{"compound": "dissociation of adsorbed HCHO into adsorbed CH₂ and O on Ru(0001) with 1.9 preadsorbed Cp ligands per nm²", "system": "supercell area of 1.59 nm²", "method": "RPBE//rev-vdW-DF2", "remark": "not checked against measurements", "reaction energy E_rxn, non-interacting separate adsorbates [eV]": -0.87}
{"compound": "InF₃(011̄2)", "system": "ligand transfer F* + Ga(CH3)3 → CH3* + GaF(CH3)2, which hands CH3 to a top In atom (originally bonded to 6 F), 1.17 nm² supercell", "method": "ωB97M-V//r2SCAN+rVV10", "remark": "not checked against measurements", "reaction energy at infinite separation of both reactants and products [eV]": 0.28, "ΔE_rxn (separated reactants → adsorbed products, before desorption) [eV]": -1.23, "E_des(product) [eV]": 1.50}
{"compound": "the reaction Hf(NH3)(Cp)* → Hf(NH3)* + (Cp)* on Hf/N-terminated HfN(100)", "method": "rev-vdW-DF2", "remark": "this method puts whole depositions too far uphill", "reaction energy E_rxn, non-interacting separate adsorbates [eV]": 0.83}
{"compound": "α-cristobalite SiO2(101) with 4.9 single silanols per nm²", "system": "reaction O-SiH(NMe2)2* + OH → O-SiH(NMe2)(OH)* + NMe2 (ligand's substitution by a radical; following O-H* + SiH(NMe2)3 → O-SiH(NMe2)2* + HNMe2; the grafted Si is bonded to one O of the surface), 1.63 nm² cell", "method": "HSE06-D3(BJ)//r2SCAN+rVV10 with a CCSD(T) cluster correction", "remark": "not checked against measurements", "energy of reaction ΔEr (reactants and products both separated) [eV]": -1.39, "energy of the adsorbed products relative to the separated reactants, prior to desorption [eV]": -2.12, "ΔE_des (gaseous product) [eV]": 0.72}
{"compound": "the reaction BH3* → BH2* + H* on Ir(211) precovered with 3.7 B per nm²", "system": "1.09 nm² cell", "method": "RPBE//rev-vdW-DF2", "remark": "not checked against measurements; a bond is so stretched that an adsorbate may be little more than its pieces; an adsorbed state may be short-lived", "reaction energy E_rxn, non-interacting separate adsorbates [eV]": 0.15}
{"compound": "reaction NH₃* + F* → NH₂* + HF* on Al-terminated D023-ZrAl₃(110)", "method": "rev-vdW-DF2", "remark": "not checked against measurements", "reaction energy E_rxn, non-interacting separate adsorbates [eV]": 1.01}
{"compound": "SiH₂I₂* → SiH₂I* + I* on Co/Si-terminated CoSi(100) with 3.4 preadsorbed CO per nm²", "system": "supercell area of 1.17 nm²", "method": "RPBE//rev-vdW-DF2", "remark": "not checked against measurements; an adsorbed state may be short-lived", "reaction energy E_rxn, non-interacting separate adsorbates [eV]": -0.59}
{"compound": "elementary step TiCl₂* + H* → TiCl* + HCl* on Si/Ti-terminated Ti₅Si₃(0001)", "method": "optB88-vdW//rev-vdW-DF2", "remark": "this method puts whole depositions too far uphill; the program warned about an electronic state", "reaction energy E_rxn, non-interacting separate adsorbates [eV]": 3.21}
{"compound": "reaction Sc(MeCp)* → Sc* + (MeCp)* on Sc/Si-terminated ScSi(010) (axes c < a < b)", "method": "RPBE//rev-vdW-DF2", "remark": "this method puts whole depositions too far uphill", "reaction energy E_rxn, non-interacting separate adsorbates [eV]": 0.86}
{"compound": "TiO₂ in the amorphous state", "system": "reaction Ti-O + H2S → Ti-SH + H-O of one molecule with one Ti-O bond, for one representative 1.96 Å Ti–O bond, attacked Ti coordinated by 6 O, leaving O by 3 Ti, at 99° and 102° to the breaking bond", "method": "rev-vdW-DF2 on r2SCAN+rVV10 geometries", "remark": "the same calculation in r2SCAN+rVV10 missed its lab check on reaction energies; a learned potential made the glass; other bonds change too; the search is unsure in glasses with a metal; the attacked bond doesn't fully break", "E(product) − E(empty glass) − E(free molecule) [eV]": 2.41}
{"compound": "surface reaction cyclo[C(CH₂CH₃)CH(O)CHCHCH](ads) → cyclo[C(CHCH₃)CH(O)CHCHCH](ads) + H(ads) on Rh(100)", "method": "r2SCAN+rVV10//rev-vdW-DF2", "remark": "not checked against measurements", "reaction energy E_rxn, non-interacting separate adsorbates [eV]": -0.18}
{"compound": "surface reaction CH₄* → CH₃* + H* over Si-terminated NiSi₂(111) with a preadsorbed CH₃ density of 5.2 per nm²", "system": "supercell area of 1.15 nm²", "method": "rev-vdW-DF2", "remark": "not checked against measurements", "reaction energy E_rxn, non-interacting separate adsorbates [eV]": -0.07}
{"compound": "surface dissociation step SiCl₃CH₂CHCH₂* + * → SiCl₂CH₂CHCH₂* + Cl* on Co/Si-terminated CoSi₂(110)", "method": "rev-vdW-DF2", "remark": "not checked against measurements", "reaction energy E_rxn, non-interacting separate adsorbates [eV]": -0.99}
{"compound": "reaction MoI* → Mo* + I* on Mo/Si-terminated tetragonal MoSi2(110)", "method": "rev-vdW-DF2", "remark": "this method puts whole depositions too far uphill", "reaction energy E_rxn, non-interacting separate adsorbates [eV]": 0.58}
{"compound": "pristine (111) facet of bixbyite-phase Y₂O₃", "system": "etch step Br2(g) → Br (on 1 O) + Br (on 3 Y) (Br2 breaking its Br-Br bond), cell area 1.94 nm²", "method": "HSE06-D3(BJ)//r2SCAN+rVV10", "remark": "not checked against measurements", "reaction energy ΔEr (product relative to isolated reactants) [eV]": -2.22}
{"compound": "reaction Ni(CH3N(CH3)CH2CHN(CH3)CH3)* → Ni* + CH3N(CH3)CH2CHN(CH3)CH3* on Ni/Si-terminated NiSi(010) (axes b < a < c)", "method": "r2SCAN+rVV10//rev-vdW-DF2", "remark": "this method puts whole depositions too far uphill", "reaction energy E_rxn, non-interacting separate adsorbates [eV]": -0.04}
{"compound": "the reaction AlHCl* → AlCl* + H* on Al/Ru-terminated RuAl(110)", "method": "optB88-vdW//rev-vdW-DF2", "remark": "this method puts whole depositions too far uphill", "reaction energy E_rxn, non-interacting separate adsorbates [eV]": 0.08}
{"compound": "ScF3(100) at its fivefold site", "system": "ligand transfer F* + AlCl(CH3)2 → Cl* + AlF(CH3)2, which hands Cl to a top Sc atom (originally bonded to 5 F; already with 1 Cl in place of as many F), 1.62 nm² cell", "method": "rev-vdW-DF2//r2SCAN+rVV10", "remark": "not checked against measurements; other bonds change too", "reaction energy at infinite separation of both reactants and products [eV]": 0.19, "ΔE_rxn (separated reactants → adsorbed products, before desorption) [eV]": -1.12, "E_des(product) [eV]": 1.31}
{"compound": "otherwise clean Si(001)-(2×1) surface", "system": "reaction CH3* + H* → CH4(g) (recombinative desorption) at facing atoms of two dimer rows (Ge-CH3 and Ge-H), 2.36 nm² supercell", "method": "HSE06-D3(BJ)//r2SCAN+rVV10", "remark": "not checked against measurements; a bare dimer is flat rather than buckled in some state; a state with two lone dangling bonds may have a lower, spin-polarized form; its electronic state is in doubt", "reaction energy with products still adsorbed [eV]": 1.15}
{"compound": "surface decomposition of AlH₂Cl* to AlHCl* + H* on the Al termination of Ni₂Al₃(101̄1)", "method": "optB88-vdW//rev-vdW-DF2", "remark": "this method puts whole depositions too far uphill", "reaction energy E_rxn, non-interacting separate adsorbates [eV]": 0.06}
{"compound": "GaF₃ (amorphous)", "system": "ligand transfer F* + Hacac → acac* + HF, which hands acac to a top Ga atom (originally bonded to 5 F), 1.39 nm² supercell", "method": "HSE06-D3(BJ)//r2SCAN+rVV10", "remark": "not checked against measurements; one site of one small amorphous model; other bonds change too; the product has a lower form", "reaction energy at infinite separation of both reactants and products [eV]": 0.11, "E_des(product) [eV]": 1.15}
{"compound": "(110)-oriented In₀.₅Ga₀.₅As with a clean surface", "system": "etch step (*AsH)(*Br)2GaBr → the surface without it + GaBr3(g) (GaBr3 leaving; once the site has reacted with 3 HBr), 1.46 nm² supercell", "method": "HSE06-D3(BJ)//r2SCAN+rVV10", "remark": "not checked against measurements; the alloy is an ordered stand-in", "reaction energy to the separated products [eV]": 1.98}
{"compound": "reaction Si₂H₆* → 2 SiH₃* on Si-terminated Mo₃Si(110) precovered with 3.7 PF₃ per nm²", "system": "supercell area of 1.35 nm²", "method": "RPBE//rev-vdW-DF2", "remark": "not checked against measurements; the layer rearranges into a higher form than its reference, and a lower one may exist", "reaction energy E_rxn, non-interacting separate adsorbates [eV]": -0.46}
{"compound": "GeSe₂ in the amorphous state", "system": "reaction Ge-Se + NH3 → Ge-NH2 + H-Se of one molecule with one Ge-Se bond, lowest value found among bonds of this type", "method": "r2SCAN+rVV10", "remark": "this method missed its lab check on reaction energies; a learned potential made the glass", "E(product) − E(empty glass) − E(free molecule) [eV]": 0.00}
{"compound": "Mo(NH)(PF₃)₂_ads → Mo(NH)(PF₃)_ads + PF₃_ads on Mo₂N(001) (β phase, Mo/N surface termination)", "method": "rev-vdW-DF2", "remark": "this method puts whole depositions too far uphill", "reaction energy E_rxn, non-interacting separate adsorbates [eV]": 0.01}
{"compound": "the reaction Al(Me-amd)(C2H5)2* → Al(Me-amd)(C2H5)* + C2H5* on Al-terminated NiAl(100)", "system": "Me-amd: N,N'-dimethylacetamidinate", "method": "RPBE//rev-vdW-DF2", "remark": "this method puts whole depositions too far uphill; a bond is so stretched that an adsorbate may be little more than its pieces", "reaction energy E_rxn, non-interacting separate adsorbates [eV]": -0.86}
{"compound": "clean Ta(110)", "system": "reaction Me* + H* → CH4 (ligand's removal by adsorbed hydrogen; following CH4 → Me* + H*), 1.23 nm² supercell", "method": "r2SCAN+rVV10", "remark": "not checked against measurements", "reaction energy to the separated products [eV]": 1.72, "reaction energy with products still adsorbed [eV]": 1.60, "energy required to desorb the gaseous product [eV]": 0.12}
{"compound": "hydrogenated amorphous Si network (H₁₂Si₁₀₈) in which 10% of the atoms are H", "system": "reaction Si-H + HBr → Si-Br + H2 of one molecule with one Si-H bond, typical-bond average, N = 3", "method": "rev-vdW-DF2 on r2SCAN+rVV10 geometries", "remark": "the same calculation in r2SCAN+rVV10 missed its lab check on reaction energies; a learned potential made the glass; some cells of the glass have a lower form", "energy of reaction (referenced to the free gas and pristine glass, with the byproduct desorbed to the gas phase, negative when favorable) [eV]": -0.30}
{"compound": "β-Si₃N₄(0001) surface with 6.0 NH₂/nm² and 6.0 NH/nm²", "system": "reaction Ga-N-H* + AlCl3 → Ga-N-AlCl2* + HCl (next cycle's ligand exchange; following N-H* + GaMe3 → N-GaMe2* + CH4 and then N-GaMe2* + NH3 → N-GaMe(NH2)* + CH4 and then N-GaMe(NH2)* + NH3 → N-Ga(NH2)2* + CH4; the grafted Ga is bonded to one N and one NH2 of the surface), cell area 1.50 nm²", "method": "r2SCAN+rVV10", "remark": "not checked against measurements; other bonds change too", "energy of reaction ΔEr (reactants and products both separated) [eV]": -0.71, "energy of the adsorbed products relative to the separated reactants, prior to desorption [eV]": -2.64, "ΔE_des (gaseous product) [eV]": 1.93}
{"compound": "surface decomposition of CH₃* to CH₂* + H* on the Si termination of Mo₅Si₃(110)", "method": "rev-vdW-DF2", "remark": "not checked against measurements", "reaction energy E_rxn, non-interacting separate adsorbates [eV]": -0.02}
{"compound": "biaxially strained (+3.0%) clean Si(001)-(2×1)", "system": "reaction S (adatom) + Si (top layer) → S (top layer) + Si (adatom) (an adatom's exchange into the top layer), 2.51 nm² supercell", "method": "rev-vdW-DF2//r2SCAN+rVV10", "remark": "not checked against measurements; a bare dimer is flat rather than buckled in some state; on this stretched face a flat dimer may be lower", "ΔrE [eV]": 1.08, "reaction energy to the product, at the best site found [eV]": 0.73}
{"compound": "elementary step Al(CH₃)₃* → Al(CH₃)₂* + CH₃* over the Al termination of Al₃Ti(110) covered by an additional 17.1 Al atoms per nm²", "system": "supercell area of 1.4 nm²", "method": "RPBE//rev-vdW-DF2", "remark": "this method puts whole depositions too far uphill", "reaction energy E_rxn, non-interacting separate adsorbates [eV]": -0.20}